Within PET-OMat-S (machine-learned potential), Ta3NbS8 (Imm2) (remark: doubtful: it includes the strain energy of another functional's geometry) is found to have a ΔE_mix vs. P63/mmc TaS₂ and P63/mmc NbS₂ of -1.006 meV atom⁻¹.
ordered Ta₀.₅Nb₀.₅S₂ (C2/m) was studied in MS-PBEl (remark: doubtful: it includes the strain energy of another functional's geometry), where its ΔE_mix vs. P63/mmc TaS₂ and P63/mmc NbS₂ equals -2.914 meV atom⁻¹.